PBEsol ΔSCF on r2SCAN+rVV10 geometries run on GaAs(110) fully covered with Ga-OH and As-H groups (one OH per top Ga, one H per top As), surface O atom (bonded to Ga, and to Ti of the adsorbate; 0.1 Å below the adsorbate-free surface's top heavy atom) beside the adsorbed product of the step O-H* + TiCl4 → O-TiCl3* + HCl, adsorbate coverage of 0.74 per nm² (remark: its lab check passed, but had no case like this; the surface is metastable, as it has a lower form; the product may have lower forms) finished: E_B(O 1s) (adsorbate-free surface E_vac = 0, calibrated to one experimental line) = 535.92 eV
r²SCAN run on Y impurity at the Σ9 (114)[1-10] symmetric tilt grain boundary in body-centered cubic Mo, Mo substitutional site, 1.5 Å off the boundary plane, 1 solute/0.84 nm² (remark: this method missed its lab check) finished: ΔE_seg (bulk Mo substitutional reference, negative = exothermic segregation) = -1.39 eV
rev-vdW-DF2 run on the reaction MoI4(g) + 12 SiHCl3(g) → MoSi2(s) + 6 SiCl4(g) + 4 SiCl3I(g) + 6 H2(g) (remark: this method missed its lab check, putting depositions too far uphill) finished: ZPE-uncorrected reaction energy (electronic energies only) = -2.78 eV, free energy of reaction, ΔG_r, at 200 °C and a partial pressure of 1 bar for each gas = -3.68 eV, free energy of reaction, ΔG_r, at 300 °C and a partial pressure of 1 bar for each gas = -3.82 eV, free energy of reaction, ΔG_r, at 400 °C and a partial pressure of 1 bar for each gas = -3.96 eV
harmonic transition-state theory on r2SCAN+rVV10//rev-vdW-DF2 run on decomposition of surface-bound CF4 to surface-bound CF3 and fluorine adatom on Ir(100) (remark: the same calculation in rev-vdW-DF2 missed its lab check on barriers) finished: log10 of the forward rate coefficient in s⁻¹ at 200 °C = -7.1, log10 of the forward rate coefficient in s⁻¹ at 300 °C = -3.5, log10 of the forward rate coefficient in s⁻¹ at 400 °C = -0.9, log10 k_b (s⁻¹ per site, unit coverages) at 300 °C = -8.5, log10 of the probability of reaction per surface impingement from the gas at 300 °C = -16.2
r2SCAN+rVV10 run on Si(111), with one OH on each top Si atom, reaction O-H* + SiH3(NiPr2) → O-SiH3* + HNiPr2 (first ligand exchange), periodic cell with a 1.15 nm² cross section (remark: this method missed its lab check on barriers) finished: reaction barrier with respect to the adsorbed initial state = 0.37 eV, relative energy of the TS (separated reactants = 0) = -0.23 eV, reverse barrier from the adsorbed products = 0.86 eV, overall barrier E_b (biggest climb from any state to a downstream state, up to and including desorption) = 0.37 eV
r2SCAN ΔSCF on r2SCAN+rVV10 geometries run on am-InGaZnO4 with a surface OH concentration of 6.9 per nm², N atom (in C6H16HfN2; bonded to 2 C and Hf) of the adsorbed product of the step O-H* + O-Hf(NEtMe)3* → (O)2Hf(NEtMe)2* + HNEtMe (earlier: Hf(NEtMe)4 binds at O-H and loses NEtMe as HNEtMe), adsorbate coverage of 0.86 per nm² (remark: not checked against measurements; one small patch, and a learned potential made the glass; the surface is metastable, as it has a lower form; the product may have lower forms) finished: N 1s core-electron binding energy (CEBE) relative to that of N with 2 C and one Hf as bonded neighbors in the free TEMAH molecule = 0.12 eV, N 1s binding energy shift excluding final-state screening, with respect to N bonded to 2 C and Hf in gas-phase TEMAHf = 0.83 eV, final-state term ΔE_final of the N 1s binding-energy shift from N with 2 C and one Hf as nearest neighbours in Hf(NEtMe)4 vapour = -0.71 eV
rev-vdW-DF2 run on aminated monoclinic HfO2(001) with 3.8 bridging NH2 and 3.8 bridging OH per nm², band of the antisymmetric Si-C stretch of CH3 bonded to Si (mixed with the rock of CH3 bonded to Si; 2 modes per cell) at the reacting site after the step N-H* + SiMe3(NMe2) → N-SiMe3* + HNMe2, lateral cell size 1.1 nm² (remark: not checked against measurements; the product may have lower forms) finished: out-of-plane IR intensity per cell = 0.2 km/mol
HSE06 on r2SCAN geometries run on amorphous 3:1:2 indium-gallium-zinc oxide, In atom (with a share of the trapped electrons; neighbours O at 2.06, 2.09 and 2.15 Å; nearest metal In at 2.92 Å; 1.46 Å from the defect) at an O vacancy (charge 0; the missing O was bonded to 3 In and 1 Ga; nearest metals In at 1.5 Å, Ga at 1.8 Å, In at 2.3 Å, In at 2.4 Å and Zn at 3.0 Å) (remark: such values missed their lab check, which had only other elements; a learned potential made the glass; it may ionize in a larger cell) finished: ¹¹⁵In nuclear quadrupole coupling constant (C_Q) = 217 MHz, EFG asymmetry parameter η = 0.49
LAK on r2SCAN geometries run on amorphous gallium-zinc oxide (2:1 Ga:Zn), O atom (bonded to 2 Ga and 1 Zn; 3.22 Å from the defect) at interstitial H (charge +1; as a hydroxyl; nearest metals Ga at 2.3 Å, Zn at 2.5 Å, Zn at 2.5 Å, Ga at 2.9 Å and Ga at 3.1 Å) (remark: such values missed their lab check; a learned potential made the glass) finished: ¹⁷O NMR quadrupolar coupling parameter C_Q = 5.29 MHz
ωB97M-V//ωB97X-D3(BJ) run on reactant-side complex on the gas-phase abstraction pathway from CoH(PF3)4 + Cl to Co(PF3)4 + HCl, spin-1/2 state (remark: not checked against measurements) finished: enthalpy relative to the separated reactants at 298 K = -164.6 kJ mol⁻¹
r²SCAN run on layered hexagonal phase of ZnO with a cadmium cation fraction of 25%, constrained to stay flat, film constrained in plane to the (0001) net of the wurtzite phase, equibiaxial strain -3%, alloy modeled by one Zn36Cd12O48 SQS (remark: not checked against measurements) finished: energy difference from the wurtzite film, E − E_film(wurtzite) = 330.4 meV per formula unit
RPBE//rev-vdW-DF2 run on cleavage of one H atom from adsorbed CH2N to form HCN* and H* on the Sc/Si termination of ScSi(010) (axes chosen so that c < a < b) finished: activation energy from the adsorbed reactant = 0.87 eV